DFT results

Formula, Symmetry, System, Theory, Result
AlFe2O4 spinel, #227, -, PBEsol, volume 10.0 Å3/atom
InGa2As2Bi(11-20) surface, #156, 8.6-Å-thick slab, PET-OMAD-S (machine-learned potential), surface energy 0.34 J m⁻²
VTa3Si4, Pmm2, "W substituting for Ta (site 2 of 3), 16.7% W", PW91, mean density of states in a window of roughly ±0.4 eV centred on E_F 0.471 states/eV per atom
Sc2YN3(001) surface, #63, 4.7-Å-thick slab, r²SCAN, E_vac − E_CBM 2.15 eV